Calculated properties

| Crystal | Symmetry | Theory | Result |
|---|---|---|---|
| trigonal TlGe₃TeBr₅ | P3m1 | HSE06 with spin-orbit coupling | difference between the minimum direct gap and the fundamental gap (HSE06+SOC) 0.18 eV; valley splitting at the valence band maximum (HSE06) 201 meV |
| monoclinic Bi₃La₂Te₃I₉ | Cm | HSE06 with spin-orbit coupling | difference between the minimum direct gap and the fundamental gap (HSE06+SOC) 0.08 eV |
| Rb2ZrAs2 | Ibam | HSE06 with spin-orbit coupling | difference between the minimum direct gap and the fundamental gap (HSE06+SOC) 0.00 eV |
| tetragonal Tl₂O (dithallium oxide) | P4₂/mnm | HSE06 with spin-orbit coupling | difference between the minimum direct gap and the fundamental gap (HSE06+SOC) 0.42 eV |
| BiInSe3 | R3m | HSE06 with spin-orbit coupling | difference between the minimum direct gap and the fundamental gap (HSE06+SOC) 0.19 eV; valley splitting at the valence band maximum (HSE06) 104 meV |
| ZnThTeO6 | P312 | HSE06 with spin-orbit coupling | difference between the minimum direct gap and the fundamental gap (HSE06+SOC) 0.09 eV; valley splitting at the valence band maximum (HSE06) 84 meV |
| orthorhombic BiCaO₂Br | Cmcm | HSE06 with spin-orbit coupling | difference between the minimum direct gap and the fundamental gap (HSE06+SOC) 0.23 eV |
| rhombohedral bismuth indium aluminum selenide Bi₂InAlSe₅ | R3m | HSE06 with spin-orbit coupling | difference between the minimum direct gap and the fundamental gap (HSE06+SOC) 0.06 eV; valley splitting at the valence band maximum (HSE06) 0.000 meV |
| orthorhombic LiNH₃I | Cmc2₁ | HSE06 with spin-orbit coupling | difference between the minimum direct gap and the fundamental gap (HSE06+SOC) 0.00 eV; HSE06 overall share of valence-band-edge spins along a single axis 100 %; valley splitting at the valence band maximum (HSE06) 0.000 meV |
| trigonal PbAgSeI | P3m1 | HSE06 with spin-orbit coupling | difference between the minimum direct gap and the fundamental gap (HSE06+SOC) 0.05 eV; valley splitting at the valence band maximum (HSE06) 0.000 meV |
| rhombohedral PbAg₃SI₃ | R3m | HSE06 with spin-orbit coupling | difference between the minimum direct gap and the fundamental gap (HSE06+SOC) 0.02 eV; valley splitting at the valence band maximum (HSE06) 0.000 meV |
| orthorhombic Hg₂BF₅ | Imm2 | HSE06 with spin-orbit coupling | difference between the minimum direct gap and the fundamental gap (HSE06+SOC) 0.04 eV; valley splitting at the valence band maximum (HSE06) 2 meV |
| trigonal Bi₃TeI₇ | P3m1 | HSE06 with spin-orbit coupling | difference between the minimum direct gap and the fundamental gap (HSE06+SOC) 0.11 eV; valley splitting at the valence band maximum (HSE06) 24 meV |